According to r²SCAN, the (110) surface of SrCa3Ge2 (space group Pmc21) (8.5 Å film) has a calculated smallest valence-to-conduction band gap at the same k-point of 0.358 eV. At the HSEsol level, a (100)-oriented Na2CsH3 surface (space group Immm) (8.2 Å slab) shows a calculated smallest valence-to-conduction band gap at the same k-point of 3.748 eV. According to HISS, ZnSn2O3 (space group Pmmn) has a calculated smallest valence-to-conduction band gap at the same k-point of 2.394 eV and a hole effective mass mh* harmonically averaged over directions of 0.593 m_e. According to HSEsol+SOC, a (001)-oriented MgCaGe surface (space group Pnma) (4.1 Å slab) has a calculated smallest valence-to-conduction band gap at the same k-point of 0.698 eV. According to HSE, PbHg4Se5 (space group Imm2) has a calculated smallest valence-to-conduction band gap at the same k-point of 1.252 eV. At the HSE06+D3 level, HfZrS4 (space group C2/c) shows a calculated smallest valence-to-conduction band gap at the same k-point of 2.022 eV. At the HSE03 level, Tl2PdCl6 (space group Fm-3m) shows a calculated smallest valence-to-conduction band gap at the same k-point of 2.076 eV and a hole effective mass mh* harmonically averaged over directions of 1.543 m_e. According to GGA-PBEsol, a (11-20)-oriented GaInP2 surface (space group P3m1) (8.0 Å slab) has a calculated smallest valence-to-conduction band gap at the same k-point of 1.768 eV. As measured, bulk Ga0.5In0.5P (alloy, F-43m) has a band gap of 1.92 eV (298 K, totally disordered alloy, near 1:1 Ga:In). At the LDA level, a (001)-oriented Ruddlesden-Popper Cd2Rb3Cl7 surface (13.1 Å slab) shows a calculated smallest valence-to-conduction band gap at the same k-point of 2.978 eV. According to optB88-vdW, a (11-20)-oriented AlGa4N2P3 surface (space group R3m) (3.6 Å slab) has a calculated smallest valence-to-conduction band gap at the same k-point of 2.444 eV. According to HISS, a (010)-oriented HgCd2S2Te surface (space group Imm2) (12.9 Å slab) has a calculated smallest valence-to-conduction band gap at the same k-point of 1.644 eV. At the LDA level, a two-dimensional (2D) nanosheet of Mo3S2SeTe3 (space group Cm) (number of layers: 1) shows a calculated smallest valence-to-conduction band gap at the same k-point of 1.381 eV.